Compound & System & Theory & Remark & Result \\
\hline
gas-phase reaction B(NH2)3 → B(NH2)2 + NH2 & - & a collision-limit estimate on ωB97M-V//PBE0-D3(BJ) & not checked against measurements & log10(k∞,max/s⁻¹) at 200 °C -40.4; log10(k∞,max/s⁻¹) at 300 °C -30.2; log10(k∞,max/s⁻¹) at 400 °C -23.0 \\
gas-phase reaction In(OiPr)3 → In(OiPr)2 + OiPr & - & a collision-limit estimate on PBE0-D3(BJ) & not checked against measurements & log10(k∞,max/s⁻¹) at 200 °C -10.3; log10(k∞,max/s⁻¹) at 300 °C -4.9; log10(k∞,max/s⁻¹) at 400 °C -1.0 \\
gas-phase reaction SnF4(C2H4) → SnF4 + C2H4 & - & a collision-limit estimate on PBE0-D3(BJ) & not checked against measurements; a ligand is only loosely held & log10(k∞,max/s⁻¹) at 200 °C 12.7 \\
gas-phase reaction TiCl(OH)3 → TiCl(OH)2 + OH & - & a collision-limit estimate on ωB97M-V//PBE0-D3(BJ) & not checked against measurements & log10(k∞,max/s⁻¹) at 200 °C -27.4; log10(k∞,max/s⁻¹) at 300 °C -19.5; log10(k∞,max/s⁻¹) at 400 °C -13.9 \\
gas-phase reaction InH2(SMe) → InH2 + SMe & - & a collision-limit estimate on CCSD(T)//PBE0-D3(BJ) & not checked against measurements & log10(k∞,max/s⁻¹) at 200 °C -16.0; log10(k∞,max/s⁻¹) at 300 °C -10.2; log10(k∞,max/s⁻¹) at 400 °C -6.1 \\
the gas-phase reaction TiCl3(hfac) → TiCl3 + hfac & hfac: hexafluoroacetylacetonato & a collision-limit estimate on ωB97M-V//PBE0-D3(BJ) & not checked against measurements; unsure, as CCSD(T) disagrees & log10(k∞,max/s⁻¹) at 200 °C -16.5; log10(k∞,max/s⁻¹) at 300 °C -9.9; log10(k∞,max/s⁻¹) at 400 °C -5.4 \\
the gas-phase reaction SnH3Et → SnH2Et + H & - & a collision-limit estimate on ωB97M-V//PBE0-D3(BJ) & not checked against measurements & log10(k∞,max/s⁻¹) at 200 °C -18.3; log10(k∞,max/s⁻¹) at 300 °C -12.1; log10(k∞,max/s⁻¹) at 400 °C -7.8 \\
gas-phase reaction Ti(NMe2)3 → Ti(NMe2)2 + NMe2 & - & a collision-limit estimate on ωB97M-V//PBE0-D3(BJ) & not checked against measurements & log10(k∞,max/s⁻¹) at 200 °C -18.4; log10(k∞,max/s⁻¹) at 300 °C -11.7; log10(k∞,max/s⁻¹) at 400 °C -7.1 \\
gas-phase reaction YCl2(OSiMe3) → YCl2 + OSiMe3 & - & a collision-limit estimate on ωB97M-V//PBE0-D3(BJ) & not checked against measurements & log10(k∞,max/s⁻¹) at 200 °C -43.9; log10(k∞,max/s⁻¹) at 300 °C -33.0; log10(k∞,max/s⁻¹) at 400 °C -25.3 \\
the gas-phase reaction [GaCl2(NH2)]2 → 2 GaCl2(NH2) & - & a collision-limit estimate on ωB97M(2)//PBE0-D3(BJ) & not checked against measurements & log10(k∞,max/s⁻¹) at 200 °C -4.5; log10(k∞,max/s⁻¹) at 300 °C 0.0; log10(k∞,max/s⁻¹) at 400 °C 3.2 \\
gas-phase reaction HfF3 → HfF2 + F & - & a collision-limit estimate on ωB97M-V//PBE0-D3(BJ) & not checked against measurements & log10(k∞,max/s⁻¹) at 200 °C -53.7; log10(k∞,max/s⁻¹) at 300 °C -41.4; log10(k∞,max/s⁻¹) at 400 °C -32.8 \\
gas-phase reaction ScCp2(hmds) → ScCp2 + hmds & hmds: bis(trimethylsilyl)amido & a collision-limit estimate on ωB97M(2)//PBE0-D3(BJ) & not checked against measurements & log10(k∞,max/s⁻¹) at 200 °C -25.2; log10(k∞,max/s⁻¹) at 300 °C -17.0; log10(k∞,max/s⁻¹) at 400 °C -11.2 \\
gas-phase reaction HfF4(py) → HfF4 + pyridine & py: pyridine & a collision-limit estimate on ωB97M(2)//PBE0-D3(BJ) & not checked against measurements & log10(k∞,max/s⁻¹) at 200 °C 5.2; log10(k∞,max/s⁻¹) at 300 °C 7.4; log10(k∞,max/s⁻¹) at 400 °C 8.9 \\
the gas-phase reaction ZrF4(C2H4) → ZrF4 + C2H4 & - & a collision-limit estimate on ωB97M(2)//PBE0-D3(BJ) & not checked against measurements & log10(k∞,max/s⁻¹) at 200 °C 12.8 \\
gas-phase reaction SnCl4(OH2) → SnCl4 + H2O & - & a collision-limit estimate on ωB97M(2)//PBE0-D3(BJ) & not checked against measurements; at the collision or kT/h limit & log10(k∞,max/s⁻¹) at 200 °C 13.0 \\
the gas-phase reaction PH2Et → PH2 + Et & - & a collision-limit estimate on PBE0-D3(BJ) & not checked against measurements & log10(k∞,max/s⁻¹) at 200 °C -12.0; log10(k∞,max/s⁻¹) at 300 °C -6.5; log10(k∞,max/s⁻¹) at 400 °C -2.7 \\
gas-phase reaction [InH2Et]2 → 2 InH2Et & - & a collision-limit estimate on r2SCAN-D4//PBE0-D3(BJ) & not checked against measurements & log10(k∞,max/s⁻¹) at 200 °C 7.4; log10(k∞,max/s⁻¹) at 300 °C 9.6; log10(k∞,max/s⁻¹) at 400 °C 11.1 \\
the gas-phase reaction [Sc(SiH3)3]2 → 2 Sc(SiH3)3 & - & a collision-limit estimate on PBE0-D3(BJ) & not checked against measurements & log10(k∞,max/s⁻¹) at 200 °C -17.2; log10(k∞,max/s⁻¹) at 300 °C -10.2; log10(k∞,max/s⁻¹) at 400 °C -5.3 \\
gas-phase reaction [MoI4]2 → 2 MoI4 & - & a collision-limit estimate on ωB97M(2)//PBE0-D3(BJ) & not checked against measurements; a ground state's spin is unsure & log10(k∞,max/s⁻¹) at 200 °C 11.5; log10(k∞,max/s⁻¹) at 300 °C 12.7 \\
gas-phase reaction [CuH]2 → 2 CuH & - & a collision-limit estimate on PBE0-D3(BJ) & not checked against measurements & log10(k∞,max/s⁻¹) at 200 °C 1.6; log10(k∞,max/s⁻¹) at 300 °C 3.9; log10(k∞,max/s⁻¹) at 400 °C 5.6 \\
gas-phase reaction Cu(nacnac)(PEt3) → Cu(nacnac) + PEt3 & nacnac: N,N'-dimethyl-2,4-pentanediiminato & a collision-limit estimate on r2SCAN-D4//PBE0-D3(BJ) & not checked against measurements & log10(k∞,max/s⁻¹) at 200 °C 0.4; log10(k∞,max/s⁻¹) at 300 °C 3.7; log10(k∞,max/s⁻¹) at 400 °C 6.0 \\
gas-phase reaction [ZrI4]2 → 2 ZrI4 & - & a collision-limit estimate on ωB97M(2)//PBE0-D3(BJ) & not checked against measurements & log10(k∞,max/s⁻¹) at 200 °C 12.6 \\
gas-phase reaction [Sr(NMe2)2]2 → 2 Sr(NMe2)2 & - & a collision-limit estimate on PBE0-D3(BJ) & not checked against measurements & log10(k∞,max/s⁻¹) at 200 °C -8.9; log10(k∞,max/s⁻¹) at 300 °C -4.1; log10(k∞,max/s⁻¹) at 400 °C -0.7 \\
gas-phase reaction TiEt → Ti + Et & - & a collision-limit estimate on ωB97M(2)//PBE0-D3(BJ) & not checked against measurements; a ground state's spin is unsure & log10(k∞,max/s⁻¹) at 200 °C -3.1; log10(k∞,max/s⁻¹) at 300 °C 0.3; log10(k∞,max/s⁻¹) at 400 °C 2.7 \\